DFT results

- KLiSrI4 (#11): r2SCAN+rVV10 zz component of the K electric-field-gradient tensor in its principal axis system -0.77 ×10²¹ V/m², K quadrupolar asymmetry parameter η_Q 0.99, unsigned quadrupole coupling constant (QCC) of K 1.13 MHz, highest ν_NQR(K) 0.650 MHz, zz component of the Li electric-field-gradient tensor in its principal axis system -0.029 ×10²¹ V/m², Li quadrupolar asymmetry parameter η_Q 0.59
- Cs3Pu3SbS8 (#166): r2SCAN+rVV10 net magnetization 0.35 T, spin polarization ratio at the Fermi level 100 %
- Ca3Ag4 (#148): r2SCAN Im ε_inter at ħω = 0.5 eV 106, Im ε_inter at ħω = 0.75 eV 49, Im ε_inter at ħω = 1 eV 37, Im ε_inter at ħω = 1.25 eV 24, Im ε_inter at ħω = 1.5 eV 16, Im ε_inter at ħω = 2 eV 8.5
- Zr3Mn2Al (#123): r2SCAN largest magnetic moment from the spin density integrated over an atomic sphere 3.68 μB
- CaYPt4In2 (#187): r2SCAN real dielectric function ε_1(633 nm) -3.7, imaginary permittivity ε″ at 633 nm 12
- Nd3Ni6Ga2 (#229): r2SCAN elastic constant C11 138 GPa, elastic constant C12 77.8 GPa, elastic constant C44 58.2 GPa
- ordered Ba0.5Sr0.5AgSF (#99): r2SCAN enthalpy of formation -2.27 eV atom⁻¹
- Nb5Cr4Al (#123): r2SCAN worst-axis resistivity scaling figure of merit ρ_0 × λ 54.3 ×10⁻¹⁶ Ω m²
- Sc2RhAs2 (#194): r2SCAN worst-axis resistivity scaling figure of merit ρ_0 × λ 51.4 ×10⁻¹⁶ Ω m²
- C6H4N2O5 (P212121): r2SCAN+rVV10 nitrogen 2p occupation number per atom 1.8, occupied N 2p band center relative to the valence band maximum -7.70 eV
- Ti5VC5 (#12): r2SCAN intraband plasma frequency 3.21 eV, √⟨v_F²⟩ 3.40 ×10⁵ m/s, interconnect figure of merit ρλ 17.3 ×10⁻¹⁶ Ω m², minimum plasma frequency 3.18 eV, max. plasma freq. 3.26 eV, resistivity scaling figure of merit ρλ for the best axis 16.7 ×10⁻¹⁶ Ω m²
- Ti3RhIr2 (#123): r2SCAN R at λ = 450 nm 53 %, R at λ = 550 nm 53 %, R at λ = 633 nm 53 %, R at λ = 650 nm 53 %
- Ba2Ag3In2 (Cmcm): r2SCAN elastic constant C11 64.1 GPa, elastic constant C12 27.3 GPa, elastic constant C13 35.8 GPa, elastic constant C22 64.7 GPa, elastic constant C23 23.6 GPa, elastic constant C33 62.2 GPa
- K3Eu(BO3)2 (#58): r2SCAN shifted to the HSE06 gap index of refraction for a-polarized light (589 nm) 1.64, index of refraction along b at a wavelength of 589 nm 1.70, index of refraction for c-polarized light (589 nm) 1.77
- AgCrSnSe2S2 (#44), 119Sn Mössbauer spectrum: r2SCAN Sn isomer shift relative to CaSnO3 or SnO2 1.45 mm/s, ΔE_Q(Sn) 0.30 mm/s, zz component of the Sn electric-field-gradient tensor in its principal axis system -3.51 ×10²¹ V/m², Sn quadrupolar asymmetry parameter η_Q 0.30
- TmZn5 (#194): r2SCAN elastic shear modulus 51.7 GPa, elastic modulus (E) 131 GPa, Poisson's ratio σ 0.26, ρ 8.43 g cm⁻³, bulk modulus (K) 91.7 GPa, A^U 0.08
- MoCo2Zn (#123): r2SCAN compression modulus 169 GPa
- C12H8MnN10 (#2): r2SCAN+rVV10 bulk-to-shear modulus ratio 2.99, longitudinal sound velocity 3.43 km s⁻¹, transverse sound velocity 1.65 km s⁻¹, average sound velocity 1.86 km s⁻¹, Debye temperature θ_D 246 K, lower limit of lattice thermal conductivity 0.74 W/m-K
- Fr2AmCl8 (#12): r2SCAN+rVV10 effective hole mass along a direction tilted 19° from the normal to the b–c plane 0.82 m₀
- C20H14F4I2N2O4 (P-1): r2SCAN+rVV10 elastic constant C24 -0.9 GPa, elastic constant C25 -1.9 GPa, elastic constant C26 1.0 GPa, elastic constant C34 -12.3 GPa, elastic constant C35 -6.7 GPa, elastic constant C36 4.6 GPa
- MgRhF6 (P312): r2SCAN hole effective mass in the ab plane 11 m₀, m_h* (∥ c) 43 m₀
- Gd(SH)2Br (#11): r2SCAN+rVV10 average spin moment m_s per Gd site including the moments it induces 7 μB
- Y5CoAg4 (#123): r2SCAN enthalpy of formation -0.28 eV atom⁻¹
- Tl3LaTe2O9 (#194): r2SCAN oxygen 2p occupation number per atom 4.9, occupied O 2p band center relative to the valence band maximum -2.29 eV
- Na2BiScS4 (P2/m): HSE06 theoretical direct gap E_g^dir 2.87 eV, theoretical band gap with SOC 2.22 eV, theoretical smallest direct gap including spin–orbit coupling (SOC) 2.31 eV
- Hf3AlC (#63): r2SCAN average volume per atom 17.3 A^3/atom
- ramsdellite MnO2 (Pnma): r2SCAN+U shifted to the HSE06 gap index of refraction for a-polarized light (589 nm) 2.83, index of refraction along b at a wavelength of 589 nm 2.86, index of refraction for c-polarized light (589 nm) 2.54 [experimental value: MnO2 (pyrolusite, P42/mnm): refractive index 2.4 (at 589 nm)]
- Li4CeY3S8 (#166): r2SCAN electron density-of-states effective mass 0.68 m₀, effective conduction band density of states (300 K) 1.4e+19 cm^-3, splitting between the lowest CB and the next like-spin CB 0.00 eV, exchange splitting between the conduction band minima of the two spin channels 0.05 eV, effective hole mass for density of states calculations 18 m₀, effective density of states in the valence band at 300 K 2e+21 cm^-3
- Sr2MgPt2Al (Ibam): r2SCAN platinum 5d occupation number per atom 9.4, centroid of the occupied Pt 5d PDOS (E_F = 0) -3.35 eV, aluminum 3p occupation number per atom 2.3, centroid of the occupied Al 3p PDOS (E_F = 0) -3.62 eV
- BaSrZnO3 (#63): r2SCAN shifted to the HSE06 gap index of refraction for a-polarized light (589 nm) 1.94, index of refraction along b at a wavelength of 589 nm 1.90, index of refraction for c-polarized light (589 nm) 1.88
- ordered PtSe0.25S0.75 (#115): r2SCAN + spin-orbit coupling magnitude of the valence-band spin splitting 0.00 meV, energy separation of the spin-split conduction bands 0.00 meV, coefficient α of the linear-in-k spin splitting in the conduction band 0.10 eV Å
- Au4Zn3Al (#139): r2SCAN theoretical band gap 0.00 eV